| formula | symmetry | system | theory | remark | result |
|---|---|---|---|---|---|
| low-cristobalite SiO<sub>2</sub> (101) facet terminated by single silanols at 4.9/nm² | - | surface O atom (bonded to Si, and to Co of the adsorbate; 0.3 Å below the adsorbate-free surface's top heavy atom) beside the adsorbed product of the step O-Co(C5H5)* + HCOOH → O-Co(O2CH)* + CpH (earlier: CoCp2 binds at O-H and loses Cp as CpH), adsorbed at a surface density of 0.61 × 10¹⁴ per cm² | r2SCAN on r2SCAN+rVV10 geometries | the product may have lower forms | Bader charge of O (ground state) -1.45 e; Bader charge of O (with the core hole, counting its charge) -0.83 e |
| bare α-Al2O3(0001) | - | surface O atom (bonded to 2 Al, and to Si of the adsorbate; 0.1 Å above the adsorbate-free surface's top heavy atom) beside reacted SiMe2Cl2 (split into C2H6ClSi (on O) and Cl (on Al)), coverage 0.73 per nm² | r2SCAN on r2SCAN+rVV10 geometries | other products may be lower | Bader charge of O (ground state) -1.68 e; Bader charge of O (with the core hole, counting its charge) -0.98 e |
| hexagonal La2O3 | P-3m1 | Si on La's site next to interstitial O, charge -1, on the O site with 4 La at 2.37 to 2.45 Å | r2SCAN meta-GGA | - | Bader charge of O (one atom 1.6 Å from the defect's centre) -1.56 e; Bader charge of O (mean over 2 atoms 1.7 Å from the defect's centre) -1.56 e; Bader charge of O (one atom 2.4 Å from the defect's centre) -1.35 e; Bader charge of O (one atom 2.6 Å from the defect's centre) -1.53 e; Bader charge of La (mean over 2 atoms 3.0 Å from the defect's centre) 2.08 e; Bader charge of La (one atom 3.1 Å from the defect's centre) 2.08 e |
| wurtzite ZnO(10-10) face after fluorination to 11.9 F atoms per nm² | - | O atom (bonded to Ru; one of 3 alike) of intact adsorbed RuO4, adsorbed at a surface density of 0.75 × 10¹⁴ per cm² | r2SCAN on r2SCAN+rVV10 geometries | the surface is metastable, as it has a lower form | Bader charge of O (ground state) -0.48 e; range of the initial-state O 1s shifts over the like atoms (highest less lowest) 0.28 eV |
| hafnon (HfSiO<sub>4</sub>) | - | interstitial H neighboring Ti substituting for Hf (H<sub>i</sub>–Ti<sub>Hf</sub>), charge state +1 | r2SCAN meta-GGA | - | Bader charge of O (one atom 3.5 Å from the defect's centre) -1.48 e; Bader charge of Si (one atom 3.7 Å from the defect's centre) 3.19 e; Bader charge of O (one atom 3.7 Å from the defect's centre) -1.49 e |
| bare amorphous HfO2 | - | surface O atom (bonded to 2 Hf, and to Hf of the adsorbate; 0.5 Å below the adsorbate-free surface's top heavy atom) beside reacted HfCl4 (split into Cl3Hf (on Hf and O) and Cl (on Hf)), coverage 0.84 per nm² | r2SCAN on r2SCAN+rVV10 geometries | one small patch, and a learned potential made the glass; other products may be lower | Bader charge of O (ground state) -1.28 e; Bader charge of O (with the core hole, counting its charge) -0.78 e |
| clean Si(111) 2×2, adatom/rest-atom reconstructed | - | O atom (bonded to H and C, and to Si of the surface) of intact adsorbed MeOH, adsorbed at a surface density of 0.65 × 10¹⁴ per cm² | r2SCAN on r2SCAN+rVV10 geometries | the real surface's full reconstruction is left out | Bader charge of O (ground state) -1.27 e |
| hydroxyl-terminated beta-Ga<sub>2</sub>O<sub>3</sub> (010) surface carrying 5.8 OH/nm² at terminal sites and 5.8 OH/nm² at bridging sites | - | surface O atom (bonded to H and Ga, and to Ti of the adsorbate; 0.3 Å below the adsorbate-free surface's top heavy atom) beside the adsorbed product of the step O-H* + Ti(NMe2)4 → O-Ti(NMe2)3* + HNMe2, adsorbed at a surface density of 0.73 × 10¹⁴ per cm² | r2SCAN on r2SCAN+rVV10 geometries | the product may have lower forms | Bader charge of O (ground state) -1.26 e; Bader charge of O (with the core hole, counting its charge) -0.82 e |
| beta-Si<sub>3</sub>N<sub>4</sub> | - | O substituting for N neighboring Hf substituting for Si (ON–HfSi), charge -3, on the N site with 3 Si at 1.73 to 1.74 Å, atom: O with 1 Si at 1.65 Å and 1 Hf at 1.99 Å, part of the defect | r2SCAN meta-GGA | - | Bader charge of O (ground state) -1.47 e |
| bixbyite In<sub>2</sub>O<sub>3</sub> | Ia-3 | Hf substituting for In neighboring Al substituting for In (HfIn–AlIn), +1 charge state, at the In site coordinated by 6 O (2.18 Å) and the one coordinated by 6 O (2.13–2.23 Å) | r2SCAN meta-GGA | - | Bader charge of O (one atom 0.8 Å from the defect's centre) -1.40 e; Bader charge of O (one atom 2.4 Å from the defect's centre) -1.37 e; Bader charge of O (mean over 2 atoms 2.5 Å from the defect's centre) -1.31 e; Bader charge of O (one atom 2.6 Å from the defect's centre) -1.38 e; Bader charge of In (one atom 2.7 Å from the defect's centre) 1.92 e; Bader charge of O (one atom 2.9 Å from the defect's centre) -1.38 e |
| cubic Y<sub>2</sub>O<sub>3</sub> | Ia-3 | O monovacancy neighboring Ge substituting for Y (VO–GeY), charge +1, on the Y site with 6 O at 2.25 to 2.33 Å, atom: O with 1 Ge at 1.92 Å and 3 Y at 2.34 to 2.41 Å, 1.9 Å from the defect | r2SCAN meta-GGA | - | Bader charge of O (ground state) -1.42 e; change in the Bader charge of O (from the perfect crystal) 0.05 e |
| Mg1 O1 | - | Sc substituting for Mg neighboring Ga substituting for Mg (ScMg–GaMg), charge 0, atom: O with 4 Mg at 1.90 to 2.15 Å, 1 Sc at 2.11 Å and 1 Ga at 2.47 Å, 2.1 Å from the defect | r2SCAN meta-GGA | - | Bader charge of O (ground state) -1.58 e; change in the Bader charge of O (from the perfect crystal) 0.09 e |
| bare Co(0001) | - | O atom (bonded to C, and to 2 Co of the surface) of intact adsorbed tricarbonyl(1,3-cyclohexadiene)ruthenium, coverage 1.19 per nm² | r2SCAN on r2SCAN+rVV10 geometries | - | Bader charge of O (ground state) -1.18 e; Bader charge of O (with the core hole, counting its charge) -0.79 e; adsorbate's gain of Bader electrons with the core hole (which overstates the charge transfer) 0.85 |
| rutile TiO2 | P42/mnm | Mg on Ti's site next to interstitial H, charge -1, atom: O with 1 H at 0.98 Å, 1 Mg at 2.07 Å and 2 Ti at 2.09 Å, 1.0 Å from the defect | r2SCAN meta-GGA | - | Bader charge of O (ground state) -1.35 e; change in the Bader charge of O (from the perfect crystal) -0.18 e |
| added oxygen atom in amorphous NbN | - | in one cell, at the highest saddle of the easiest endless path, with nearby atoms Nb 2.16, Nb 2.19, Nb 2.23, N 2.42, Nb 2.51, Nb 2.62, Nb 2.70 Å away | r2SCAN meta-GGA | a learned potential made the glass | Bader charge of O -1.26 e; rough partial volume of O 5.6 Å³; largest displacement of a host atom (one of N) 1.49 Å |